First-principles data

PbTiO2Se (P4mm) by DFT (PBEsol) => energy of formation -1.84 eV per atom